DFT results

LDA run on orthorhombic Nb8C5N (Cmmm), -1.5% biaxial strain in the (010) plane finished: average volume per atom = 12 Å3/atom